DFT results

formula	symmetry	theory	elastic stiffness coefficient c44 [GPa]	ν (Hill average)	vL (polycrystal) [km s⁻¹]	vt (polycrystal) [km s⁻¹]	θD from the mean sound velocity [K]
Co2VSi3	P-4m2	PET-OMat-S (machine-learned potential)	58.85	0.330	6.813	3.431	485.8